With r2SCAN+rVV10, we obtain for InMe3 adsorbed on amorphous SiO2 with 4.1 Si-CH3 per nm² (non-dissociative adsorption, θ = 0.69 nm⁻²) (remark: one small patch, and a learned potential made the glass; at best metastable, as a reacted form is lower in r2SCAN+rVV10) a deformation energy of the surface of 0.04 eV, an energy cost of distorting the adsorbate from its free geometry to its adsorbed geometry of 0.05 eV, an E_int between the deformed adsorbate and surface of -0.79 eV and a nonlocal vdW term of the adsorption energy of -0.31 eV.